With LAK on r2SCAN geometries, we obtain for an O atom (bonded to 3 In; 3.25 Å from the defect) at an O vacancy holding one H (charge -1; as H on metal; the missing O was bonded to 2 In and 1 Ga; nearest metals Ga at 1.6 Å, In at 1.7 Å, In at 2.4 Å, Zn at 3.3 Å and Zn at 3.7 Å) in amorphous In-Ga-Zn oxide (In:Ga:Zn = 5:1:6) (remark: such values missed their lab check; a learned potential made the glass; it may ionize in a larger cell; metals trap two of the electrons, and in HSE06 such forms are almost never as stable as charge +1) a ¹⁷O quadrupole coupling C_Q (eQV_zz/h) of 3.98 MHz.
With HSE06 on r2SCAN geometries, we obtain for an O atom (bonded to 2 In and 1 Ga at 1.82 to 2.06 Å) in In-Ga-O in the amorphous phase (In:Ga at. ratio 2:1) (defect-free, quenched sample 7) (remark: such values missed their lab check; a learned potential made the glass) a ¹⁷O quadrupole coupling C_Q (eQV_zz/h) of 5.01 MHz.
With HSE06 on r2SCAN geometries, we obtain for an O atom (bonded to 1 Ga and 3 Zn; to 1 Ga and 2 Zn without the defect; 3.02 Å from the defect) at interstitial H (charge -1; as a hydroxyl; nearest metals Zn at 2.3 Å, Zn at 2.4 Å, Zn at 2.6 Å, Ga at 2.8 Å and Ga at 3.5 Å) in amorphous In-Ga-Zn oxide (In:Ga:Zn = 1:2:1) (remark: such values missed their lab check; a learned potential made the glass; metals trap two of the electrons, and in HSE06 such forms are almost never as stable as charge +1; includes a lasting rearrangement of the glass) a ¹⁷O quadrupole coupling C_Q (eQV_zz/h) of 2.90 MHz.
With HSE06 on r2SCAN geometries, we obtain for an O atom (bonded to 2 In and 1 Zn; to 2 In and 2 Zn without the defect; 2.79 Å from the defect) at an O vacancy holding one H (charge -1; as H on metal; the missing O was bonded to 2 In and 2 Zn; nearest metals In at 1.7 Å, In at 2.0 Å, Zn at 2.3 Å, Zn at 2.9 Å and Ga at 3.6 Å) in amorphous oxide with a metal composition of In:Ga:Zn = 5:1:3 (remark: such values missed their lab check; a learned potential made the glass; it may ionize in a larger cell; metals trap two of the electrons, and in HSE06 such forms are almost never as stable as charge +1) a ¹⁷O quadrupole coupling C_Q (eQV_zz/h) of 4.91 MHz.
With HSE06 on r2SCAN geometries, we obtain for an O atom (bonded to 1 Ga and 2 Zn; 2.96 Å from the defect) at an O vacancy holding one H (charge -1; as H on metal; the missing O was bonded to 1 Ga and 3 Zn; nearest metals Zn at 1.8 Å, Zn at 1.9 Å, Zn at 1.9 Å, Ga at 2.3 Å and Zn at 3.2 Å) in Ga-Zn-O in the amorphous phase (Ga:Zn at. ratio 1:2) (remark: such values missed their lab check; a learned potential made the glass; metals trap two of the electrons, and in HSE06 such forms are almost never as stable as charge +1) a ¹⁷O quadrupole coupling C_Q (eQV_zz/h) of 5.22 MHz.
With HSE06 on r2SCAN geometries, we obtain for an O atom (bonded to 3 Ga; 3.79 Å from the defect) at interstitial H (charge -1; as a hydroxyl; nearest metals Zn at 2.3 Å, Ga at 2.3 Å, Ga at 2.4 Å, Ga at 2.7 Å and Ga at 3.0 Å) in amorphous Ga-Zn oxide (Ga:Zn = 5:1) (remark: such values missed their lab check; a learned potential made the glass; metals trap two of the electrons; includes a lasting rearrangement of the glass) a ¹⁷O quadrupole coupling C_Q (eQV_zz/h) of 4.21 MHz.
Calculations on an O atom (bonded to 1 Ga and 2 Zn; 3.62 Å from the defect) at interstitial H (charge -1; as a hydroxyl; nearest metals Zn at 2.4 Å, Zn at 2.5 Å, Ga at 2.6 Å, Ga at 2.8 Å and Zn at 3.0 Å) in Ga-Zn-O in the amorphous phase (Ga:Zn at. ratio 1:1) with HSE06 on r2SCAN geometries (remark: such values missed their lab check; a learned potential made the glass; metals trap two of the electrons; includes a lasting rearrangement of the glass; the sign means little, as η is near 1) yield a ¹⁷O quadrupole coupling C_Q (eQV_zz/h) of 4.94 MHz.
Calculations on an O atom (bonded to 1 Ga and 2 Zn; 3.36 Å from the defect) at an O vacancy (charge 0; the missing O was bonded to 4 Zn; nearest metals Zn at 1.6 Å, Zn at 1.8 Å, Zn at 1.9 Å, Zn at 2.6 Å and Ga at 3.5 Å) in amorphous oxide with a metal composition of In:Ga:Zn = 1:3:6 with DFT-r2SCAN (remark: such values missed their lab check; a learned potential made the glass) yield a ¹⁷O quadrupole coupling C_Q (eQV_zz/h) of 4.93 MHz and an EFG tensor asymmetry of 0.53.
Calculations on an O atom (bonded to 1 In and 2 Ga; 3.05 Å from the defect) at an O vacancy holding one H (charge -1; as H on metal; the missing O was bonded to 1 In and 2 Ga; nearest metals Ga at 1.3 Å, Ga at 2.0 Å, In at 2.2 Å, Ga at 3.5 Å and Ga at 3.6 Å) in In-Ga-O in the amorphous phase (In:Ga at. ratio 1:5) with LAK on r2SCAN geometries (remark: such values missed their lab check; a learned potential made the glass; metals trap two of the electrons, and in HSE06 such forms are almost never as stable as charge +1; the sign means little, as η is near 1) yield a ¹⁷O quadrupole coupling C_Q (eQV_zz/h) of 4.92 MHz.
With DFT-r2SCAN, we obtain for an O atom (bonded to 3 In and 1 Ga; 3.84 Å from the defect) at an O vacancy holding one H (charge -1; as H on metal; the missing O was bonded to 1 In, 1 Ga and 1 Zn; nearest metals In at 1.7 Å, Ga at 1.8 Å, Ga at 2.7 Å, Ga at 3.1 Å and In at 3.7 Å) in amorphous oxide with a metal composition of In:Ga:Zn = 3:2:1 (remark: such values missed their lab check; a learned potential made the glass; metals trap two of the electrons, and in HSE06 such forms are almost never as stable as charge +1; includes a lasting rearrangement of the glass) a ¹⁷O quadrupole coupling C_Q (eQV_zz/h) of -2.07 MHz and an EFG tensor asymmetry of 0.65.
Calculations on an O atom (bonded to 2 Ga and 1 Zn at 1.83 to 2.01 Å) (the higher in coupling of 2 such) in amorphous Ga-Zn oxide (Ga:Zn = 2:1) (defect-free, quenched sample 8) with HSE06 on r2SCAN geometries (remark: such values missed their lab check; a learned potential made the glass) yield a ¹⁷O quadrupole coupling C_Q (eQV_zz/h) of 6.16 MHz.
Calculations on an O atom (bonded to 2 In, 1 Ga and 1 Zn at 2.00 to 2.43 Å) in amorphous In-Ga-Zn oxide (In:Ga:Zn = 2:1:2) (defect-free, quenched sample 6) with DFT-r2SCAN (remark: such values missed their lab check; a learned potential made the glass) yield a ¹⁷O quadrupole coupling C_Q (eQV_zz/h) of -3.58 MHz and an EFG tensor asymmetry of 0.67.
Calculations on an O atom (bonded to 1 In and 2 Zn at 1.91 to 2.06 Å) in amorphous oxide with a metal composition of In:Ga:Zn = 1:1:2 (defect-free, quenched sample 7) with HSE06 on r2SCAN geometries (remark: such values missed their lab check; a learned potential made the glass) yield a ¹⁷O quadrupole coupling C_Q (eQV_zz/h) of 5.32 MHz.
With DFT-r2SCAN, we obtain for an O atom (bonded to 3 In and 1 Zn; 2.71 Å from the defect) at an O vacancy holding one H (charge -1; as H on metal; the missing O was bonded to 3 In and 1 Zn; nearest metals In at 2.0 Å, In at 2.1 Å, Zn at 2.4 Å, Zn at 3.2 Å and Zn at 3.2 Å) in amorphous oxide with a metal composition of In:Ga:Zn = 2:1:3 (remark: such values missed their lab check; a learned potential made the glass; it may ionize in a larger cell; metals trap two of the electrons, and in HSE06 such forms are almost never as stable as charge +1; includes a lasting rearrangement of the glass) a ¹⁷O quadrupole coupling C_Q (eQV_zz/h) of 2.48 MHz and an EFG tensor asymmetry of 0.77.
Calculations on an O atom (neighbours Ga at 1.95 Å (which has 4 O), In at 2.09 Å (4 O), In at 2.26 Å (5 O), In at 2.43 Å (6 O); 2.96 Å from the defect) at an O vacancy holding one H (charge +1; as H on metal; the missing O was bonded to 2 In and 2 Ga; nearest metals Ga at 1.9 Å, In at 2.3 Å, Ga at 2.5 Å, In at 2.8 Å and Ga at 3.6 Å) in amorphous oxide with a metal composition of In:Ga:Zn = 2:3:1 with LAK on r2SCAN geometries (remark: such values missed their lab check; a learned potential made the glass) yield a ¹⁷O quadrupole coupling C_Q (eQV_zz/h) of 3.09 MHz and an EFG tensor asymmetry of 0.66.
With LAK on r2SCAN geometries, we obtain for an O atom (bonded to 3 Ga; 2.84 Å from the defect) at interstitial H (charge -1; as a hydroxyl; nearest metals Ga at 2.4 Å, Ga at 2.6 Å, Ga at 2.6 Å, Ga at 2.7 Å and Ga at 2.8 Å) in amorphous Ga2O3 (remark: such values missed their lab check; a learned potential made the glass; metals trap two of the electrons; includes a lasting rearrangement of the glass) a ¹⁷O quadrupole coupling C_Q (eQV_zz/h) of 5.50 MHz.
With DFT-r2SCAN, we obtain for an O atom (bonded to 2 In and 1 Ga at 1.86 to 2.18 Å) (the higher in coupling of 2 such) in amorphous oxide with a metal composition of In:Ga:Zn = 3:1:1 (defect-free, quenched sample 5) (remark: such values missed their lab check; a learned potential made the glass) a ¹⁷O quadrupole coupling C_Q (eQV_zz/h) of 4.96 MHz and an EFG tensor asymmetry of 0.33.
Calculations on an O atom (bonded to 2 In and 2 Ga at 1.85 to 2.50 Å) in In-Ga-O in the amorphous phase (In:Ga at. ratio 1:1) (defect-free, quenched sample 5) with DFT-r2SCAN (remark: such values missed their lab check; a learned potential made the glass) yield a ¹⁷O quadrupole coupling C_Q (eQV_zz/h) of 3.59 MHz and an EFG tensor asymmetry of 0.77.
Calculations on an O atom (neighbours Ga at 1.82 Å (which has 4 O), Ga at 1.85 Å (4 O), In at 2.16 Å (6 O); 3.89 Å from the defect) at an O vacancy (charge +2; the missing O was bonded to 1 In and 2 Ga; nearest metals Ga at 2.1 Å, Ga at 2.2 Å, In at 2.9 Å, In at 3.3 Å and Ga at 3.4 Å) in In-Ga-O in the amorphous phase (In:Ga at. ratio 1:2) with LAK on r2SCAN geometries (remark: such values missed their lab check; a learned potential made the glass) yield a ¹⁷O quadrupole coupling C_Q (eQV_zz/h) of 5.66 MHz and an EFG tensor asymmetry of 0.31.
With LAK on r2SCAN geometries, we obtain for an O atom (bonded to 3 Zn; 2.53 Å from the defect) at an O vacancy holding one H (charge -1; as H on metal; the missing O was bonded to 3 Zn; nearest metals Zn at 1.7 Å, Zn at 1.7 Å, Zn at 2.8 Å, Zn at 3.1 Å and In at 3.1 Å) in In-Zn-O in the amorphous phase (In:Zn at. ratio 1:2) (remark: such values missed their lab check; a learned potential made the glass; it may ionize in a larger cell; metals trap two of the electrons, and in HSE06 such forms are almost never as stable as charge +1; includes a lasting rearrangement of the glass) a ¹⁷O quadrupole coupling C_Q (eQV_zz/h) of 4.91 MHz.
With LAK on r2SCAN geometries, we obtain for an O atom (bonded to 4 In; 3.15 Å from the defect) at interstitial H (charge -1; as a hydroxyl; nearest metals In at 2.5 Å, In at 2.5 Å, In at 2.8 Å, In at 3.0 Å and In at 3.3 Å) in amorphous In-Ga oxide (In:Ga = 3:1) (remark: such values missed their lab check; a learned potential made the glass; it may ionize in a larger cell; metals trap two of the electrons, and in HSE06 such forms are almost never as stable as charge +1; includes a lasting rearrangement of the glass) a ¹⁷O quadrupole coupling C_Q (eQV_zz/h) of -2.40 MHz.
With HSE06 on r2SCAN geometries, we obtain for an O atom (bonded to 2 Ga and 1 Zn; 4.00 Å from the defect) at an O vacancy with one H 2.1 Å away (charge -1; as H on metal; the missing O was bonded to 1 Ga and 2 Zn; the metals nearest to the vacant site are Zn at 1.4 Å, Ga at 1.6 Å, Zn at 2.8 Å, Zn at 3.4 Å and Zn at 3.6 Å) in amorphous InGaZnO4 (remark: such values missed their lab check; a learned potential made the glass; metals trap two of the electrons, and in HSE06 such forms are almost never as stable as charge +1; the sign means little, as η is near 1) a ¹⁷O quadrupole coupling C_Q (eQV_zz/h) of -4.71 MHz.
With LAK on r2SCAN geometries, we obtain for an O atom (bonded to 3 In and 1 Zn; 3.13 Å from the defect) at two interstitial H from a split H2 (charge 0; as one H on metal and a hydroxyl; the metals nearest to either H are Zn at 1.6 Å, Zn at 1.9 Å, Ga at 2.3 Å, Zn at 2.5 Å and In at 2.7 Å) in amorphous oxide with a metal composition of In:Ga:Zn = 3:1:2 (remark: such values missed their lab check; a learned potential made the glass; includes a lasting rearrangement of the glass) a ¹⁷O quadrupole coupling C_Q (eQV_zz/h) of -2.01 MHz.
With HSE06 on r2SCAN geometries, we obtain for an O atom (bonded to 1 In and 3 Zn; to 1 In and 2 Zn without the defect; 3.09 Å from the defect) at an O vacancy holding one H (charge +1; as H on metal; the missing O was bonded to 1 In and 3 Zn; nearest metals In at 1.8 Å, Zn at 2.1 Å, Zn at 2.3 Å, Zn at 3.1 Å and Zn at 3.3 Å) in amorphous In-Zn oxide (In:Zn = 1:1) (remark: such values missed their lab check; a learned potential made the glass; includes a lasting rearrangement of the glass) a ¹⁷O quadrupole coupling C_Q (eQV_zz/h) of -3.66 MHz.